Computed values

With HSE06 on r2SCAN geometries, we obtain for a Zn atom (bonded to 4 O; 3.28 Å from the defect) at interstitial H (charge +1; as a hydroxyl; nearest metals Zn at 2.4 Å, Ga at 2.5 Å, Zn at 2.7 Å, Zn at 2.7 Å and Zn at 2.7 Å) in amorphous phase of In-Ga-Zn-O with 1:1:4 cation stoichiometry (remark: such values missed their lab check; a learned potential made the glass; includes a lasting rearrangement of the glass) a quadrupole coupling C_Q of ⁶⁷Zn of -19.2 MHz. With r²SCAN, we obtain for a Zn atom (bonded to 4 O; 2.96 Å from the defect) at interstitial H (charge +1; as a hydroxyl; nearest metals In at 2.6 Å, In at 2.7 Å, Zn at 2.8 Å, Zn at 3.0 Å and In at 3.1 Å) in amorphous InGaZnO4 of low density (5.53 g/cm³) (remark: such values missed their lab check; a learned potential made the glass) a quadrupole coupling C_Q of ⁶⁷Zn of -24.1 MHz and a field-gradient asymmetry η of 0.62. Calculations on a Zn atom (bonded to 5 O; 3.96 Å from the defect) at an O vacancy holding one H (charge -1; as H on metal; the missing O was bonded to 2 In and 2 Zn; nearest metals Zn at 2.0 Å, Zn at 2.1 Å, In at 2.1 Å, In at 2.3 Å and In at 3.7 Å) in amorphous phase of In-Ga-Zn-O with 5:1:6 cation stoichiometry with LAK on r2SCAN geometries (remark: such values missed their lab check; a learned potential made the glass; metals trap two of the electrons, and in HSE06 such forms are almost never as stable as charge +1; includes a lasting rearrangement of the glass; the sign means little, as η is near 1) yield a quadrupole coupling C_Q of ⁶⁷Zn of -26.1 MHz. Calculations on a Zn atom (bonded to 5 O at 2.03 to 2.12 Å) in amorphous ternary oxide containing indium and zinc in a mole ratio of 1 to 5 (defect-free, quenched sample 1) with r2SCAN with semicore states (remark: such values missed their lab check; a learned potential made the glass) yield a quadrupole coupling C_Q of ⁶⁷Zn of 10.7 MHz. Calculations on a Zn atom (bonded to 3 O; to 4 O without the defect; 1.71 Å from the defect) at an O vacancy (charge 0; the missing O was bonded to 3 In and 1 Zn; nearest metals Zn at 1.7 Å, In at 1.8 Å, In at 2.2 Å, In at 2.6 Å and Zn at 3.5 Å) in amorphous phase of In-Ga-Zn-O with 2:1:1 cation stoichiometry with LAK on r2SCAN geometries (remark: such values missed their lab check; a learned potential made the glass; the sign means little, as η is near 1) yield a quadrupole coupling C_Q of ⁶⁷Zn of 16.3 MHz. With r2SCAN with semicore states, we obtain for a Zn atom (bonded to 4 O at 1.94 to 2.03 Å) (the lower in coupling of 2 such) in amorphous ternary oxide containing indium and zinc in a mole ratio of 1 to 3 (defect-free, quenched sample 1) (remark: such values missed their lab check; a learned potential made the glass) a quadrupole coupling C_Q of ⁶⁷Zn of -18.0 MHz. With HSE06 on r2SCAN geometries, we obtain for a Zn atom (bonded to 4 O; to 5 O without the defect; 2.31 Å from the defect) at an O vacancy holding one H (charge +1; as H on metal; the missing O was bonded to 2 Ga and 2 Zn; nearest metals Ga at 1.9 Å, Zn at 2.0 Å, Zn at 2.3 Å, Ga at 2.4 Å and Ga at 3.2 Å) in amorphous ternary oxide containing gallium and zinc in a mole ratio of 5 to 1 (remark: such values missed their lab check; a learned potential made the glass) a quadrupole coupling C_Q of ⁶⁷Zn of 14.1 MHz. Calculations on a Zn atom (bonded to 4 O at 1.91 to 2.09 Å) in amorphous In-Ga-Zn oxide (In:Ga:Zn = 1:1:2) (defect-free, quenched sample 1) with r2SCAN with semicore states (remark: such values missed their lab check; a learned potential made the glass; the sign means little, as η is near 1) yield a quadrupole coupling C_Q of ⁶⁷Zn of 17.2 MHz.